First-principles data

Y2RhPt in Fm-3m; r²SCAN; magnetization M: 0.00 Bohr magnetons per atom
orthorhombic Ga$_2$Fe$_5$Mn$_4$Ge$_3$ in Cmmm; r²SCAN; magnetization M: 0.00 Bohr magnetons per atom
orthorhombic AuPd$_2$Hf in Pmmn; r²SCAN; magnetization M: 0.00 Bohr magnetons per atom
rhombohedral HfNF in R$\bar{3}$m; r²SCAN+D4; magnetization M: 0.00 Bohr magnetons per atom
rhombohedral Tb$_3$Al$_6$C$_6$H$_2$ in R$\bar{3}$m; r²SCAN (remark: 4f moments left out); magnetization M: 0.00 Bohr magnetons per atom
SnRe₅₁ in P6̄; GGA-PBEsol; magnetization M: 0.00 Bohr magnetons per atom
Rh2TiTe4 in C2/m; r²SCAN; magnetization M: 0.00 Bohr magnetons per atom
NpPd5Al2 in I4/mmm; r²SCAN; magnetization M: 0.00 Bohr magnetons per atom
rhombohedral AlMgNaH$_6$ in R3; r²SCAN; magnetization M: 0.00 Bohr magnetons per atom
CsBr2F in P-6m2; r²SCAN; magnetization M: 0.00 Bohr magnetons per atom
cubic AcTe in Fm$\bar{3}$m; r²SCAN; magnetization M: 0.00 Bohr magnetons per atom
tetragonal Th$_2$BiN$_2$ in I4/mmm; r²SCAN; magnetization M: 0.00 Bohr magnetons per atom